According to r2SCAN+rVV10, Sn2O4Se in P21/c has a formation energy of -1.6 eV per atom.